DFT results

PtSn4 (#125) | r²SCAN | imaginary part of the interband dielectric function at 3 eV 17 | imaginary part of the interband dielectric function at 5 eV 6.4
Y2Pd2Zn15 (R-3m) | r²SCAN | imaginary part of the interband dielectric function at 0.5 eV 121 | imaginary part of the interband dielectric function at 0.75 eV 82 | imaginary part of the interband dielectric function at 1 eV 55 | imaginary part of the interband dielectric function at 1.25 eV 32 | imaginary part of the interband dielectric function at 1.5 eV 22 | imaginary part of the interband dielectric function at 2 eV 14
RuCuZn3 (Cmcm) | r²SCAN | imaginary part of the interband dielectric function at 0.5 eV 64 | imaginary part of the interband dielectric function at 0.75 eV 49 | imaginary part of the interband dielectric function at 1 eV 34 | imaginary part of the interband dielectric function at 1.25 eV 24 | imaginary part of the interband dielectric function at 1.5 eV 21 | imaginary part of the interband dielectric function at 2 eV 17
Pd2PTe2 (#194) | r2SCAN+rVV10 | imaginary part of the interband dielectric function at 0.5 eV 133 | imaginary part of the interband dielectric function at 0.75 eV 91 | imaginary part of the interband dielectric function at 1 eV 52 | imaginary part of the interband dielectric function at 1.25 eV 32 | imaginary part of the interband dielectric function at 1.5 eV 20 | imaginary part of the interband dielectric function at 2 eV 20
NbPd2Pt4 (C2/m) | r²SCAN | imaginary part of the interband dielectric function at 0.5 eV 112 | imaginary part of the interband dielectric function at 0.75 eV 81 | imaginary part of the interband dielectric function at 1 eV 58 | imaginary part of the interband dielectric function at 1.25 eV 52 | imaginary part of the interband dielectric function at 1.5 eV 46 | imaginary part of the interband dielectric function at 2 eV 34
Mg2AgIn8 (P4/mmm) | r²SCAN | imaginary part of the interband dielectric function at 0.5 eV 147 | imaginary part of the interband dielectric function at 0.75 eV 97 | imaginary part of the interband dielectric function at 1 eV 63 | imaginary part of the interband dielectric function at 1.25 eV 53 | imaginary part of the interband dielectric function at 1.5 eV 38 | imaginary part of the interband dielectric function at 2 eV 16
Pd6Sn2Se (#189) | r²SCAN | imaginary part of the interband dielectric function at 3 eV 10 | imaginary part of the interband dielectric function at 5 eV 5.8
Ti2CuAu (#99) | r²SCAN | imaginary part of the interband dielectric function at 0.5 eV 7.9 | imaginary part of the interband dielectric function at 0.75 eV 23 | imaginary part of the interband dielectric function at 1 eV 33 | imaginary part of the interband dielectric function at 1.25 eV 26 | imaginary part of the interband dielectric function at 1.5 eV 27 | imaginary part of the interband dielectric function at 2 eV 33
Y8PtSe3S4 (#166) | r²SCAN | imaginary part of the interband dielectric function at 0.5 eV 51 | imaginary part of the interband dielectric function at 0.75 eV 42 | imaginary part of the interband dielectric function at 1 eV 29 | imaginary part of the interband dielectric function at 1.25 eV 18 | imaginary part of the interband dielectric function at 1.5 eV 10 | imaginary part of the interband dielectric function at 2 eV 6.2
Sn3SbTe2 (Immm) | r2SCAN+rVV10 | imaginary part of the interband dielectric function at 0.5 eV 39 | imaginary part of the interband dielectric function at 0.75 eV 16 | imaginary part of the interband dielectric function at 1 eV 22 | imaginary part of the interband dielectric function at 1.25 eV 57 | imaginary part of the interband dielectric function at 1.5 eV 82 | imaginary part of the interband dielectric function at 2 eV 33
BaMg5Sn2 (Immm) | r²SCAN | imaginary part of the interband dielectric function at 3 eV 17 | imaginary part of the interband dielectric function at 5 eV 3.0
Sr2LaIn2Sb4 (#12) | r2SCAN+rVV10 | imaginary part of the interband dielectric function at 0.5 eV 9.5 | imaginary part of the interband dielectric function at 0.75 eV 15 | imaginary part of the interband dielectric function at 1 eV 13 | imaginary part of the interband dielectric function at 1.25 eV 13 | imaginary part of the interband dielectric function at 1.5 eV 11 | imaginary part of the interband dielectric function at 2 eV 13
CaLaPt8B2 (#191) | r²SCAN | imaginary part of the interband dielectric function at 0.5 eV 80 | imaginary part of the interband dielectric function at 0.75 eV 46 | imaginary part of the interband dielectric function at 1 eV 39 | imaginary part of the interband dielectric function at 1.25 eV 35 | imaginary part of the interband dielectric function at 1.5 eV 20 | imaginary part of the interband dielectric function at 2 eV 20
Sc6Pd2In (#71) | r²SCAN | imaginary part of the interband dielectric function at 3 eV 9.1 | imaginary part of the interband dielectric function at 5 eV 7.8
Rh8Zn (#139) | r²SCAN | imaginary part of the interband dielectric function at 3 eV 15 | imaginary part of the interband dielectric function at 5 eV 5.0
Mg5In6Ga (Immm) | r²SCAN | imaginary part of the interband dielectric function at 0.5 eV 136 | imaginary part of the interband dielectric function at 0.75 eV 72 | imaginary part of the interband dielectric function at 1 eV 49 | imaginary part of the interband dielectric function at 1.25 eV 48 | imaginary part of the interband dielectric function at 1.5 eV 42 | imaginary part of the interband dielectric function at 2 eV 21